Computed values

La₃N₂Sb (Pmmn) by r²SCAN -> volume 24.6 Å³ per atom
Cs₂PbTe₂ (Ibam) by r²SCAN -> volume 51.6 Å³ per atom
MoN₄Sc₃ (Pm-3m) by HSE06 -> volume 10.9 Å³ per atom
C₂O₆Ti (P2₁/c), without spin polarization by r²SCAN -> volume 11.1 Å³ per atom